MnP-type NiSi (Pnma, No. 62), face: (0 1 1), rich: Si by r²SCAN+rVV10 -> (011) surface energy γ for the lowest-energy termination at the silicon-rich limit 1.92 J/m^2, work function of the most stable (011) termination in the Si-rich limit 4.74 eV